First-principles data

At the r2SCAN level, trigonal MgN2Zn2 (space group P-3m1) shows an average static dielectric constant of 29.3, a mean polar phonon frequency of 61 meV and a mean energy of the phonon modes ⟨Eph⟩ of 37 meV.
At the r²SCAN with spin–orbit coupling level, mobile electrons in orthorhombic PbS3Zr (space group Pnma) shows a thermopower at 900 K for a doping level of 1e+18 cm⁻³ of -733 μV/K, a thermopower at 900 K for a doping level of 1e+19 cm⁻³ of -535 μV/K, a thermopower at 900 K for a doping level of 1e+20 cm⁻³ of -337 μV/K and a thermopower at 900 K for a doping level of 1e+21 cm⁻³ of -143 μV/K.
At the r²SCAN with spin–orbit coupling level, electrons in Ag2SiS3 (space group Cmc21) shows a (S²σ/τ)_max at T = 300 K of 2.1 ×10¹⁰ W/(m K² s), a (S²σ/τ)_max at T = 600 K of 5.7 ×10¹⁰ W/(m K² s) and a (S²σ/τ)_max at T = 900 K of 10 ×10¹⁰ W/(m K² s).
According to r²SCAN+rVV10, rhombohedral ordered Mg0.5Cd0.5Se (space group R3m) has a single-axis rms displacement u_rms (Mg, 298 K) of 0.132 Å, a single-axis rms displacement u_rms (Cd, 298 K) of 0.145 Å and a single-axis rms displacement u_rms (Se, 298 K) of 0.126 Å.
According to r²SCAN+rVV10, monoclinic NbTe2 (space group C2/m) (at 300 K) has a cubic anharmonic force as a percentage of the harmonic force at classical thermal displacements of 16, a four-phonon scattering as a percentage of all scattering of heat-carrying phonons of 6 and a coherences' conductivity κC as a percentage of total lattice thermal conductivity of 1.
According to r²SCAN with spin–orbit coupling, p-type transport in tetragonal GePt3 (space group I4/mcm) (remark: The undoped crystal's own electrons and holes change the coefficient by 10 μV/K or more up to 10²¹ per cm³ at 300 K, up to 10²¹ at 600 K and up to 10²¹ at 900 K, and the second set's often at heavier doping and lower temperature too. Those values hang on the overlap, and on giving electrons and holes the same relaxation time. HSE06 gives these bands no gap) has a thermopower at 600 K for a doping level of 1e+18 cm⁻³ of 31 μV/K, a thermopower at 600 K for a doping level of 1e+19 cm⁻³ of 32 μV/K, a thermopower at 600 K for a doping level of 1e+20 cm⁻³ of 39 μV/K and a thermopower at 600 K for a doping level of 1e+21 cm⁻³ of 75 μV/K.
At the r2SCAN level, rhombohedral Ca2O16Ti7 (space group R-3) shows an average on-site harmonic force constant for calcium of 126 N/m, an average on-site harmonic force constant for titanium of 318 N/m and an average on-site harmonic force constant for oxygen of 219 N/m.
At the r2SCAN level, cubic Nb3Rh (space group Pm-3n) shows a highest phonon frequency ω_max of 299 cm⁻¹, an average phonon frequency of 165 cm⁻¹, a Debye temperature from the mean phonon frequency of 316 K, a largest frequency gap in the phonon band structure of 0 cm⁻¹, a zero-point energy (ZPE) of 30.6 meV per atom and a constant-volume specific heat (Cv, 298 K) of 0.247 J g⁻¹ K⁻¹.